Calculated properties

An ordered monolayer of the phosphonic acid C11H25O4P (R-PO(OH)2 → RPO3H* + H*, R = 11-hydroxyundecyl, H* on a surface anion) on uncoated Cu₂O(111) substrate was studied in BEEF-vdW on rev-vdW-DF2 geometries (remark: not checked against measurements; a non-stoichiometric surface may be more stable; a small difference, which magnifies errors; at one density or more, not every molecule is bonded to the surface; at one density or more, protons moved, so the layer isn't quite the equation's product; at one density or more, includes a rearrangement of the surface), where its differential reaction energy per molecule from 3.23 to 4.84 molecules/nm² (negative = favorable) equals -1.4 eV.
N-doped Ir Σ5 (210)[001] symmetric tilt grain boundary (fcc) (one solute atom per 0.83 nm²) was studied in PBEsol (remark: only its sign in r2SCAN was checked against measurements; the fracture surfaces are metastable), where its change in ideal work of separation per segregant atom, Rice-Wang thermodynamic model, segregant at its most favourable site on either fracture surface (negative if embrittling) equals -2.21 eV.
Within transition-state theory with Eckart tunneling on ωB97M-V//ωB97X-D3(BJ), the gas-phase reaction Al(CH3CH(CH3)O)(CH3)2 + Si(OH)(OSiH3)3 → Al(CH3CH(CH3)O)(CH3)(OH) + Si(CH3)(OSiH3)3 (second reactant: a molecular model of a lone silanol; surface modeled: silica) (remark: not checked against measurements) is found to have a log10 per-collision reaction probability (HPL, 100 °C) of -13.2, a log10 per-collision reaction probability (HPL, 200 °C) of -12.5, a log10 per-collision reaction probability (HPL, 300 °C) of -12.0 and a log10 per-collision reaction probability (HPL, 400 °C) of -11.6.
The reaction O-H* + Hf(NMe2)4 → O-Hf(NMe2)3* + HNMe2 (Hf(NMe2)4 = tetrakis(dimethylamido)hafnium) at a full inhibitor layer of bis(dimethylamino)dimethylsilane (bound by SiMe2(NMe2)2 + H* → SiC4H12N* + C2H7N; 2.0 per nm²), less one molecule per cell, on amorphous TiO₂ with 4.1 OH per 100 Å² of surface (1.46 nm² cell) was studied in optB88-vdW//r2SCAN+rVV10 (remark: not checked against measurements; an unconfirmed saddle; one patch of a glass that a learned potential made), where its transition-state energy relative to the separated reactants equals -1.40 eV, its Ea from the adsorbed state equals 0.70 eV and its change in transition-state energy on inhibition, inhibited minus uninhibited, most favourable site on each surface equals 0.77 eV.
The reaction 1/2 H2(g) → H(surface) on nickel (111) surface, bare before adsorption, with 14.4 × 10¹⁴ H atoms/cm² adsorbed (0.62 nm² cell) was studied in rev-vdW-DF2//r2SCAN+rVV10 (remark: r2SCAN+rVV10 missed its lab check; its electronic state is in doubt), where its mean energy of reaction for building up this coverage from zero equals -0.52 eV and its average reaction energy from 9.6 per nm² to this coverage equals -0.43 eV.
CHNC adsorbed on the Mo (111) facet was studied in RPBE//rev-vdW-DF2 (remark: the same calculation in rev-vdW-DF2 missed its lab check), where its ΔEf (vs. CH₄(g), NH₃(g), H₂(g)) equals 3.15 eV.
Within r2SCAN+rVV10//rev-vdW-DF2, CH₃CH₂CHCH on the Si-terminated PtSi(011) surface (axes b < a < c) (remark: the same calculation in rev-vdW-DF2 missed its lab check) is found to have a formation energy with CH₄(g) and H₂(g) as reference states of 2.81 eV.
Within r2SCAN, nickel-doped tetragonal HfO₂ (space group P42/nmc) with Ni on 3.12% of its cation sites and compensating vacancies on 1.56% of its O sites (stress-free, one quasi-random Hf31NiO63 cell) (remark: the same calculation in r2SCAN+rVV10 missed its lab check; the tetragonal cell is distorted, and is tetragonal only on average) is found to have an E − E_Pca2_1 of 60.2 meV per formula unit.
Within RPBE//rev-vdW-DF2, atomic Cl adsorbed on Si-terminated ZrSi2(021) (axes c < a < b) (remark: the same calculation in rev-vdW-DF2 missed its lab check on binding energies) is found to have a harmonic free energy of adsorption at 10 Pa and 200 °C of -2.42 eV, a harmonic free energy of adsorption at 10 Pa and 300 °C of -2.22 eV and a harmonic free energy of adsorption at 10 Pa and 400 °C of -2.01 eV.
the gas-phase ion-pair formation e⁻ + NbF5(PH3) → NbF4(PH3)⁺ + F⁻ + e⁻ was studied in ωB97M-V//ωB97X-D3(BJ) (remark: not checked against measurements), where its thermochemical threshold Eth(0 K) equals 9.31 eV.
Within r2SCAN+rVV10//rev-vdW-DF2, cleavage of hydrogen from surface-bound CHOH, with HCO and H both staying adsorbed, on θ-CuAl₂(001) terminated by aluminum (remark: not checked against measurements) is found to have an energy of reaction with all species adsorbed separately of -0.23 eV.
Within a collision-limit estimate on ωB97M(2)//PBE0-D3(BJ) with Lindemann falloff, the gas-phase reaction Rh2Cl2(CO)4 → Rh2Cl2(CO)3 + CO (remark: not checked against measurements) is found to have a log10 of the upper-bound rate coefficient in s⁻¹ (300 °C, 100 Pa N₂ buffer gas) of -0.8.
the gas-phase oxidative addition Ru(C2H5)Cp(CO) + CH4 → RuH(C2H5)(CH3)Cp(CO) was studied in PBE0-D3(BJ)//ωB97X-D3(BJ) (remark: the same calculation in ωB97M-V missed its lab check on transition metals' reaction enthalpies), where its heat of reaction ΔH at 298 K equals 61.4 kJ/mol.
Within r2SCAN+rVV10, Pt_6 on single-layer WSe₂ (unreacted with the surface) (remark: this method missed its lab check) is found to have an energy of the heaped or upright form less the flat-lying form of -1.34 eV.
the reaction Ru(Me-amd)2* + O* → Ru(CH3NC(CH3)NCH2)(Me-amd)* + OH* on Ru(10-11) (Me-amd: N,N'-dimethylacetamidinate) was studied in harmonic transition-state theory on optB88-vdW//rev-vdW-DF2 (remark: the same calculation in rev-vdW-DF2 missed its lab check on barriers), where its log10 of the site-normalized forward rate constant in s⁻¹ at unit coverages, 200 °C equals 0.6, its log10 of the site-normalized forward rate constant in s⁻¹ at unit coverages, 300 °C equals 2.8, its log10 of the site-normalized forward rate constant in s⁻¹ at unit coverages, 400 °C equals 4.3 and its log10 of the reverse reaction rate per site in s⁻¹ at unit coverages and 300 °C equals 4.9.
Within r2SCAN, the oxygen-magnesium pair (Oᵢ–Mg_Si) in β-silicon nitride (charge -2, atom: O with 1 N at 1.51 Å and 1 Mg at 2.04 Å, part of the defect) is found to have a QTAIM atomic charge of O in the ground state of -0.83 e.